* tetragonal ZrSiO$_{4}$ in I4$_{1}$/amd, $\mathrm{H_{i}}$-$\mathrm{V_{Zr}}$, charge -1, atom: Zr with 7 O at 1.98 to 2.24 Å, 3.6 Å from the defect: HSE06 ΔSCF on r²SCAN geometries (remark: such values missed their lab check, which had only other elements) ΔE$_{B}$(Zr 3d) relative to the perfect crystal -0.47 eV